DFT results

1. Na3LiWO5 (P-1), (102) surface: r2SCAN surface formation energy 0.58 J/m^2
2. hexagonal In3Sr (P63/mmc, hexagonal), (30-31)-oriented surface: r2SCAN+rVV10 (remark: perhaps lowered by a distortion) surface formation energy 0.73 J/m^2